{"compound": "rhombohedral Sn4SSeTe2", "space_group": "R3m", "system": "(11-20)-plane biaxial strain: +3.6%", "method": "DFT (PBEsol)", "remark": "doubtful: the cells may differ in a second way, such as a distortion that only some of them made, so their differences needn't come from the stated change", "lowest zone-centre optic mode frequency (negative when imaginary) [cm^-1]": 40.19}
{"compound": "NbW4Mo", "space_group": "C2/m", "method": "HISS", "lowest zone-centre optic mode frequency (negative when imaginary) [cm^-1]": 163.6}
{"compound": "orthorhombic TeSe3O8", "space_group": "Ama2", "method": "r2SCAN+D4", "volume [Å3/atom]": 15.0}
{"compound": "monoclinic SnIn2GeSe4", "space_group": "P2/m", "method": "MACE-MPA-0 (machine-learned potential)", "remark": "without LO-TO splitting", "maximum zone-center phonon frequency (no LO-TO splitting) [cm^-1]": 133}